Simulation summary

compound & space group & case & method & calculated bandgap energy [eV] & observed \\
\hline
α-copper indium selenide & - & - & HSE06 hybrid DFT & 0.7 & band gap = 0.98 eV (chalcopyrite) \\
NiZrO3 & R-3 & +1% biaxial strain in the (10-10) plane & DFT-LDA & 0.7 & - \\
Al3NPAs & P3m1 & -1% uniaxial strain along [1-100] & vdW-DF2 & 0.0 & - \\
D022 NbAl3 & I4/mmm & -1.6% biaxial strain in the (110) plane & r2SCAN+D3(BJ) & 0.0 & unstrained NbAl3 (phase not stated): band gap = 0 eV (metallic, no gap) \\
B$_3$As$_2$Sb & P3m1 & -0.75% biaxial strain in the (10-10) plane & GW (G0W0@r2SCAN) & 1.3 & - \\
akimotoite (MgSiO3) & R-3 & - & DD-RSH-CAM & 10.4 & MgSiO3 (enstatite, Pbca): band gap = 8.8 eV (300 K, normal-incidence specular reflectance) \\
SrN$_3$F & P2$_1$/m & - & r2SCAN+D3(BJ) & 4.8 & - \\
AlPS$_3$Se & P1 & +0.8% biaxial strain in the (001) plane & HSE06 hybrid DFT & 3.1 & - \\
ordered In$_{0.2}$Ga$_{0.8}$As & I-4m2 & on the lattice of InGa4P5 & SOGGA11-X & 3.5 & In0.2Ga0.8As (alloy, F-43m): band gap = 1.13 eV (film, 300 K, direct, epitaxial single crystal on (100) GaAs, n = 1e17 to 1e18 cm-3, electroreflectance) \\
CsMgSbBr6 & P312 & - & HISS & 4.1 & - \\
CdAl$_2$SeTe$_3$ & P1 & +3% uniaxial strain along [010], other dimensions held & vdW-DF-cx & 1.5 & - \\
ordered Ta$_{0.5}$Nb$_{0.5}$Au & P4/mmm & on the lattice of TaNbPd2 & HSE06 hybrid DFT & 0.0 & - \\